| Formula | Symmetry | Case | Theory | Remark | Result |
|---|---|---|---|---|---|
| ordered Ta0.5Nb0.5C | P-3m1, no. 164 | - | SCAN | - | density of states within about 0.4 eV of the Fermi level 0.309 states/eV per atom |
| TaTiN2 | P-6, no. 174 | - | DFT-PBE | - | density of states within about 0.4 eV of the Fermi level 0.360 states/eV per atom |
| PbSi5C3Ge3 | P3m1 | +1.5% uniaxial strain along [1-100] | DFT-PBE | - | density of states within about 0.4 eV of the Fermi level 0.101 states/eV per atom |
| V2Al5 | P4/mbm | -1% uniaxial strain along [100] | DFT-PBEsol | - | density of states within about 0.4 eV of the Fermi level 0.592 states/eV per atom; energy relative to the unstrained cell 1.073 meV/atom; uniaxial stress, positive in tension -2.289 GPa |
| Nb4AlTe8 | F-43m, no. 216 | - | optB88-vdW | doubtful | density of states within about 0.4 eV of the Fermi level 0.574 states/eV per atom |
| YCr6Ge6 | P6/mmm, no. 191 | +0.5% [0001] uniaxial strain | DFT-PBEsol | - | density of states within about 0.4 eV of the Fermi level 0.802 states/eV per atom; energy relative to the unstrained cell 0.312 meV/atom; uniaxial stress, positive in tension 1.814 GPa |
| VO | I4/mmm, no. 139 | - | DFT (LDA) | - | density of states within about 0.4 eV of the Fermi level 0.802 states/eV per atom; largest spin moment on one atom 1.423 μB |
| WTe2 | Pmn21 | +2.25% shear strain between [010] and [100] | r2SCAN+D3(BJ) | - | density of states within about 0.4 eV of the Fermi level 0.245 states/eV per atom |
| Ba5Bi3 | P63/mcm, no. 193 | -1% [1-100] uniaxial strain | DFT-PBEsol | doubtful | density of states within about 0.4 eV of the Fermi level 0.436 states/eV per atom |
| Ge5Si6 | C2/c | at 6 GPa | RPBE | - | density of states within about 0.4 eV of the Fermi level 0.385 states/eV per atom |
| CoPd3Cu2Sn6 | P-3m1, no. 164 | -2% [0001] uniaxial strain | DFT (r2SCAN) | doubtful: the average over energy may be far from the value at the Fermi level itself, and can even change the other way | density of states within about 0.4 eV of the Fermi level 0.478 states/eV per atom |
| NbWMo2Se8 | P-6m2, no. 187 | +0.75% [1-100] uniaxial strain | r2SCAN+rVV10 | - | density of states within about 0.4 eV of the Fermi level 0.221 states/eV per atom |
| Cr3WMo2N6 | Cm, no. 8 | [010] axis strained by -3%, remaining dimensions unchanged | DFT-PBEsol | - | density of states within about 0.4 eV of the Fermi level 0.623 states/eV per atom; energy relative to the unstrained cell 17.25 meV/atom; uniaxial stress, positive in tension -20.92 GPa |
| GaB5N3P3 | P3m1, no. 156 | at p = 3 GPa | rev-vdW-DF2 | - | density of states within about 0.4 eV of the Fermi level 0.101 states/eV per atom |
| Pd2CuIn | P3m1, no. 156 | - | PW91 | doubtful | density of states within about 0.4 eV of the Fermi level 0.743 states/eV per atom |
| TlNb4O5F | P4/mmm, no. 123 | - | DFT (r2SCAN) | - | density of states within about 0.4 eV of the Fermi level 0.205 states/eV per atom |